Computed values

crystal & symmetry & method & remark & result \\
\hline
Cs2AsBr5 & I4mm, tetragonal & SCAN+rVV10 & - & hole mass (harmonic mean over directions) 1.781 m_e \\
Sr$_{2}$PdO$_{4}$ & Cmmm, no. 65 & DFT (LDA) & - & hole mass (harmonic mean over directions) 1.442 m_e; shear modulus (Hill average) 49.14 GPa; Young's modulus (Hill average) 127.5 GPa; Poisson's ratio (Hill average) 0.297; longitudinal speed of sound in a polycrystal 5.745 km/s \\
K2Li2TeSe & Pmc21 & r2SCAN+rVV10 & - & hole mass (harmonic mean over directions) 0.721 m_e; energy of mixing from KLiTe and KLiSe in the Pnma structure 15.07 meV/atom \\
HfZr$_{3}$O$_{8}$ & P1, no. 1 & r2SCAN+D3(BJ) & doubtful & hole mass (harmonic mean over directions) 2.676 m_e \\
K$_{2}$CdSnS$_{4}$ & I$\bar{4}$, no. 82 & DFT-r2SCAN & - & hole mass (harmonic mean over directions) 0.889 m_e \\
SnSi$_{5}$ & Imm2, no. 44 & DFT-r2SCAN & - & hole mass (harmonic mean over directions) 0.197 m_e \\
BaTiV2O8 & P-3m1 & DFT-r2SCAN & doubtful & hole mass (harmonic mean over directions) 2.172 m_e \\
CsAgCdSe$_{2}$ & Cmme, no. 67 & PBEsol+D3 & - & hole mass (harmonic mean over directions) 0.798 m_e \\
Cs$_{2}$AcLaSe$_{2}$S$_{2}$ & P2/m, no. 10 & r2SCAN+SOC & - & hole mass (harmonic mean over directions) 0.660 m_e; energy of mixing from Cs2AcLaS4 and Cs2AcLaSe4 in the P2/m structure 12.60 meV/atom \\
Sc4InAl3N8 & R3m & DFT-PBEsol & - & hole mass (harmonic mean over directions) 0.574 m_e; shear modulus (Hill average) 154.6 GPa; Young's modulus (Hill average) 376.2 GPa; elastic constant C11 437.6 GPa; elastic constant C12 127.6 GPa \\
Cs$_{5}$CuAs$_{2}$ & R$\bar{3}$m, no. 166 & DFT-PBEsol & - & hole mass (harmonic mean over directions) 0.710 m_e; shear modulus (Hill average) 6.39 GPa; Young's modulus (Hill average) 17.01 GPa; elastic constant C11 30.67 GPa; elastic constant C12 13.96 GPa; elastic constant C13 4.99 GPa \\
HfPb$_{2}$GeO$_{8}$ & Immm, no. 71 & DFT-r2SCAN & - & hole mass (harmonic mean over directions) 1.810 m_e \\
NaMgCuF$_{6}$ & P312, no. 149 & vdW-DF-C09 & doubtful & hole mass (harmonic mean over directions) 6.494 m_e \\
Sc$_{4}$Al$_{3}$GaO$_{12}$ & P$\bar{1}$, no. 2 & r2SCAN+rVV10 & - & hole mass (harmonic mean over directions) 1.177 m_e \\
Ge$_{4}$S$_{7}$O & P1, no. 1 & DFT (LDA) & - & hole mass (harmonic mean over directions) 0.610 m_e; energy of mixing from GeO2 and GeS2 in the P41212 structure 30.73 meV/atom \\
CaPbMo2O8 & I-4 & DFT (LDA) & - & hole mass (harmonic mean over directions) 1.684 m_e; energy of mixing from CaMoO4 and PbMoO4 in the I41/a structure 12.10 meV/atom \\
CsRbLa2O4 & P-6m2 & DFT-PBEsol & - & hole mass (harmonic mean over directions) 1.546 m_e; shear modulus (Hill average) 31.52 GPa; Young's modulus (Hill average) 82.37 GPa; elastic constant C11 153.8 GPa; elastic constant C12 59.00 GPa \\
Ag$_{2}$GaBSe$_{4}$ & I$\bar{4}$, no. 82 & DFT-PBEsol & doubtful & hole mass (harmonic mean over directions) 0.638 m_e \\
Fr2NaTlF6 & Fm-3m & mTASK & doubtful & hole mass (harmonic mean over directions) 9.333 m_e \\
Ca$_{2}$MgVO$_{4}$ & Cmmm, no. 65 & DFT-PBEsol & not the ground state; doubtful & hole mass (harmonic mean over directions) 4.142 m_e \\
Cu2CoBr4 & I-42m & DFT-PBEsol & - & hole mass (harmonic mean over directions) 1.320 m_e; shear modulus (Hill average) 11.83 GPa; Young's modulus (Hill average) 30.64 GPa; elastic constant C11 34.14 GPa; elastic constant C12 19.33 GPa; elastic constant C13 20.97 GPa \\
InGa$_{2}$AlSb$_{4}$ & I$\bar{4}$, no. 82 & DFT (LDA) & - & hole mass (harmonic mean over directions) 0.055 m_e \\
K$_{2}$GeMoN$_{4}$ & I$\bar{4}$, no. 82 & DFT-r2SCAN & - & hole mass (harmonic mean over directions) 1.411 m_e \\
FrRbK$_{2}$OI$_{2}$ & I4mm, no. 107 & DFT-PBEsol & doubtful & hole mass (harmonic mean over directions) 1.869 m_e \\
Li$_{3}$Lu$_{2}$ScTe$_{6}$ & P$\bar{3}$1m, no. 162 & rMS-RPBEl & - & hole mass (harmonic mean over directions) 0.302 m_e; energy of mixing from LiLuTe2 and LiScTe2 in the P-3m1 structure 2.088 meV/atom \\
CsRbTe & F$\bar{4}$3m, no. 216 & DFT (LDA) & - & hole mass (harmonic mean over directions) 1.989 m_e \\
SrSnHgO$_{2}$I$_{2}$ & Cm, no. 8 & PBEsol+D3(BJ) & - & hole mass (harmonic mean over directions) 0.875 m_e \\
Ba$_{2}$Ga$_{4}$Se$_{3}$STe$_{4}$ & Pm, no. 6 & DFT-r2SCAN & - & hole mass (harmonic mean over directions) 0.669 m_e; highest zone-centre vibration of the computed cell 334.6 cm⁻¹; energy of mixing from BaGa2Se2Te2 and BaGa2S2Te2 in the Cccm structure -0.013 meV/atom \\
InGaS$_{3}$ & P2$_{1}$/m, no. 11 & DFT (LDA) & doubtful & hole mass (harmonic mean over directions) 0.714 m_e \\
YGa2AlN4 & I-4 & r2SCAN+rVV10 & - & hole mass (harmonic mean over directions) 1.726 m_e \\
CdZn4SSe4 & I-4m2 & DFT-r2SCAN & - & hole mass (harmonic mean over directions) 0.313 m_e \\
KCdP & P6$_{3}$/mmc, no. 194 & DFT-PBEsol & - & hole mass (harmonic mean over directions) 0.082 m_e; shear modulus (Hill average) 21.68 GPa; Young's modulus (Hill average) 53.37 GPa; elastic constant C11 101.7 GPa; elastic constant C12 39.38 GPa \\